Simulation summary

r²SCAN gives Fe2Cu2Ga (R-3m) a shear modulus of 53 GPa and a Young's modulus of 141 GPa.